LaRu3Si7 (R-3c) was studied in r2SCAN meta-GGA, where its DOS at the Fermi level equals 0.32 per eV per atom.
Within r2SCAN+U shifted to the HSE06 gap, RbFeIrO6 (C2, #5) is found to have a refractive index n at 15° from [100] (λ = 589 nm) of 2.33, an index of refraction at 589 nm for light polarized 18° from the c-axis of 2.47 and a refractive index along the b axis at 589 nm of 3.39.
Within r2SCAN+rVV10, the 119Sn Mössbauer spectrum of KAgSn2I6 (R3) is found to have an average Mössbauer isomer shift (IS) referenced to CaSnO3 or SnO2 of 3.91 mm/s.
ordered Sr0.25Ca0.75Sn3 (P4/mmm, #123) was studied in r2SCAN meta-GGA (remark: metallic, and in good metals electrons carry most of the heat), where its B/G equals 1.84, its longitudinal sound velocity v_L equals 3.65 km s⁻¹, its transverse speed of sound equals 2.05 km s⁻¹, its Debye velocity equals 2.28 km s⁻¹, its Θ_D equals 226 K and its minimal lattice thermal conductivity (k_min) equals 0.48 W/(m·K).
Within HSE06 hybrid DFT, CmVS3 (Pnma, #62) is found to have a calculated electronic band gap of 0.86 eV.
Nd5O4(TeO3)2Cl3 (C2/m, #12) was studied in r2SCAN meta-GGA, where its 44 component of the elastic stiffness tensor in Voigt notation equals 14.2 GPa, its 55 component of the elastic stiffness tensor in Voigt notation equals 17.4 GPa, its 66 component of the elastic stiffness tensor in Voigt notation equals 44.2 GPa, its 15 component of the elastic stiffness tensor in Voigt notation equals -4.4 GPa, its 25 component of the elastic stiffness tensor in Voigt notation equals -8.1 GPa and its 35 component of the elastic stiffness tensor in Voigt notation equals -16.5 GPa.
Within r2SCAN meta-GGA, V4Mn3Rh (P4/mmm, #123) is found to have an interband imaginary permittivity ε″ at 3 eV of 18 and an interband imaginary permittivity ε″ at 5 eV of 10.
Pd4Au3In (I4/mmm, #139) was studied in r2SCAN meta-GGA, where its indium 5p occupation number per atom equals 2.0 and its centre of gravity of the occupied In 5p states with respect to the Fermi energy equals -4.03 eV.
Within r2SCAN+rVV10, LiInPaSe3 (P21/m) is found to have a Bader volume averaged over Li sites of 3.6 Å^3, a Bader volume averaged over In sites of 30.0 Å^3, a Bader volume averaged over Pa sites of 21.7 Å^3 and a Bader volume averaged over Se sites of 36.6 Å^3.
Within r2SCAN meta-GGA, Ra4YIr3O12 (R-3m, #166) is found to have a Ra 6d partial density of states at the Fermi level per eV per Ra atom of 0.063, an Y 4d partial density of states at the Fermi level per eV per Y atom of 0.063, an Ir 5d partial density of states at the Fermi level per eV per Ir atom of 1.25 and an O 2p partial density of states at the Fermi level per eV per O atom of 0.26.
Within r2SCAN meta-GGA, Pt9Al2Sb (P4/mmm, #123) is found to have a mean Bader charge on platinum atoms of -0.60 e, a mean Bader charge on aluminum atoms of 2.16 e and a mean Bader charge on antimony atoms of 1.07 e.
Ta2VRu (P4/mmm, #123) was studied in r2SCAN meta-GGA, where its CIE L* equals 77, its color coordinate a* equals 2, its CIELAB yellow-blue coordinate b* equals 0.00 and its CIELAB chroma C* equals 2.